First-principles data

Q: What does r²SCAN give for Pt4Se5Te3 (space group P3m1) (remark: doubtful: it includes the strain energy of another functional's geometry)?
A: The E$_{f}$ is -0.39 eV/atom.